Compound & Space group & Theory & Result & lab value \\
\hline
K2Mn2Fe8TiO17 & R-3m & r²SCAN+U & crystal density 4.25 g/cm³; E_hull (compound itself excluded from the hull) 7 meV/atom & - \\
Li2CaThSe4 & Pm & DFT-r2SCAN & crystal density 4.63 g/cm³; E_hull (compound itself excluded from the hull) 28 meV/atom; cohesion energy 4.51 eV atom⁻¹ & - \\
Na2SrGeSe4 & I-42m & r²SCAN+rVV10 & crystal density 4.02 g/cm³; E_hull (compound itself excluded from the hull) 42 meV/atom; cohesion energy 3.62 eV atom⁻¹ & - \\
Y3Sc3NiTe2 & P-62m & DFT-PBE & crystal density 5.43 g/cm³; E_hull (compound itself excluded from the hull) -11 meV/atom; cohesion energy 4.58 eV atom⁻¹; electronic density of states at the Fermi level N(EF) 1.45 per eV per atom & - \\
Sc2RhIr4AlB2 & P2/m & DFT-r2SCAN & crystal density 12.68 g/cm³; E_hull (compound itself excluded from the hull) -1 meV/atom; cohesion energy 6.80 eV atom⁻¹; electronic density of states at the Fermi level N(EF) 0.12 per eV per atom & - \\
Sc2TiCo2 & I4/mmm & DFT-PBE & crystal density 5.13 g/cm³; E_hull (compound itself excluded from the hull) 26 meV/atom; cohesion energy 5.01 eV atom⁻¹; electronic density of states at the Fermi level N(EF) 0.93 per eV per atom & - \\
BaYCuCoO5 & P4/nmm & DFT-r2SCAN & crystal density 6.32 g/cm³; E_hull (compound itself excluded from the hull) 19 meV/atom; cohesion energy 5.51 eV atom⁻¹ & - \\
Li2FeF4 & C2 & r²SCAN+U & crystal density 3.20 g/cm³; E_hull (compound itself excluded from the hull) 63 meV/atom & - \\
Rb2Ca9Se9 & P4/nmm & DFT-r2SCAN & crystal density 3.31 g/cm³; E_hull (compound itself excluded from the hull) 28 meV/atom; cohesion energy 4.21 eV atom⁻¹; electronic density of states at the Fermi level N(EF) 0.13 per eV per atom & - \\
Cs2SrSn4 & R3m & DFT-PBE & crystal density 4.72 g/cm³; E_hull (compound itself excluded from the hull) 62 meV/atom; cohesion energy 2.59 eV atom⁻¹ & - \\
TaNF & Pmmn & DFT-r2SCAN & crystal density 9.05 g/cm³; E_hull (compound itself excluded from the hull) 176 meV/atom; cohesion energy 6.55 eV atom⁻¹; electronic density of states at the Fermi level N(EF) 0.32 per eV per atom & - \\
CoNi3Ga & Cmmm & DFT-r2SCAN & crystal density 9.12 g/cm³; cohesion energy 4.48 eV atom⁻¹; electronic density of states at the Fermi level N(EF) 0.666 per eV per atom & - \\
RbBiClF6 & Cm & DFT-r2SCAN & crystal density 3.55 g/cm³; E_hull (compound itself excluded from the hull) 26 meV/atom; cohesion energy 3.19 eV atom⁻¹ & - \\
AgIn3Sb2Te2 & Cm & r²SCAN+rVV10 & crystal density 5.77 g/cm³; E_hull (compound itself excluded from the hull) 34 meV/atom; cohesion energy 2.95 eV atom⁻¹ & - \\
LiF & P6_3/mmc & DFT-r2SCAN & crystal density 2.70 g/cm³; cohesion energy 4.35 eV atom⁻¹ & LiF (Fm-3m): cohesive energy 849 kJ/mol (enthalpy of atomization); LiF (rock-salt, Fm-3m): density 2.6 g/cm³ \\
SrAg6O8 & Fm-3m & DFT-r2SCAN & crystal density 5.71 g/cm³; E_hull (compound itself excluded from the hull) 59 meV/atom; cohesion energy 3.32 eV atom⁻¹; electronic density of states at the Fermi level N(EF) 0.52 per eV per atom & - \\
La2GaAlO6 & C2/m & DFT-r2SCAN & crystal density 6.89 g/cm³; E_hull (compound itself excluded from the hull) 4 meV/atom; cohesion energy 6.42 eV atom⁻¹ & - \\
LiVO2 & Cmc21 & r²SCAN+U & crystal density 4.07 g/cm³; E_hull (compound itself excluded from the hull) 38 meV/atom & LiVO2 (R-3m): density 4.4 g/cm³ \\
MnFe2B & Pnma & DFT-r2SCAN & crystal density 7.14 g/cm³; E_hull (compound itself excluded from the hull) 51 meV/atom; cohesion energy 4.87 eV atom⁻¹; electronic density of states at the Fermi level N(EF) 0.34 per eV per atom & - \\
BaPdZrSe3 & Cmcm & optB86b-vdW & crystal density 6.66 g/cm³; E_hull (compound itself excluded from the hull) 38 meV/atom & - \\
tetragonal scheelite BiVO4 & - & r²SCAN+rVV10 & crystal density 7.13 g/cm³; E_hull (compound itself excluded from the hull) -76 meV/atom; cohesion energy 5.32 eV atom⁻¹ & BiVO4 (pucherite, Pbcn): density 6.57 g/cm³ \\
CuSi4P3 & Pc & DFT-r2SCAN & crystal density 3.03 g/cm³; E_hull (compound itself excluded from the hull) 6 meV/atom; cohesion energy 4.29 eV atom⁻¹ & - \\
NbSn13 & Pm & DFT-r2SCAN & crystal density 7.13 g/cm³; E_hull (compound itself excluded from the hull) 122 meV/atom; cohesion energy 3.39 eV atom⁻¹; electronic density of states at the Fermi level N(EF) 0.47 per eV per atom & - \\
RbSnICl2 & Pnma & r²SCAN+rVV10 & crystal density 3.71 g/cm³; E_hull (compound itself excluded from the hull) 41 meV/atom; cohesion energy 3.10 eV atom⁻¹ & - \\
Y2Rh3Sn5 & Cmc2_1 & DFT-PBE & crystal density 8.37 g/cm³; E_hull (compound itself excluded from the hull) -19 meV/atom; cohesion energy 4.85 eV atom⁻¹; electronic density of states at the Fermi level N(EF) 0.45 per eV per atom & - \\
IrB & I4_1md & DFT-r2SCAN & crystal density 15.92 g/cm³; E_hull (compound itself excluded from the hull) 42 meV/atom; cohesion energy 6.88 eV atom⁻¹; electronic density of states at the Fermi level N(EF) 0.36 per eV per atom & - \\
Ta3Ni3BP2 & P-62m & DFT-r2SCAN & crystal density 11.96 g/cm³; cohesion energy 6.36 eV atom⁻¹; electronic density of states at the Fermi level N(EF) 0.55 per eV per atom & - \\
CuS & Pa-3 & DFT-PBE & crystal density 4.90 g/cm³; E_hull (compound itself excluded from the hull) 115 meV/atom; cohesion energy 3.38 eV atom⁻¹ & CuS (P63/mmc): cohesive energy 670.2 kJ/mol (298 K); CuS (covellite, P63/mmc): density 4.681 g/cm³ \\
LaAgSeI2 & R-3m & r²SCAN+rVV10 & crystal density 5.36 g/cm³; cohesion energy 3.93 eV atom⁻¹ & - \\
LiHSe & P6_1 & DFT-PBE & crystal density 2.07 g/cm³; E_hull (compound itself excluded from the hull) 12 meV/atom; cohesion energy 2.80 eV atom⁻¹ & - \\
NaLiNi2F6 & R3 & r²SCAN+U & crystal density 3.97 g/cm³ & - \\
LiPO3 & Aem2 & DFT-r2SCAN & crystal density 2.40 g/cm³; cohesion energy 5.14 eV atom⁻¹ & LiPO3 (phase not stated): density 2.461 g/cm³ \\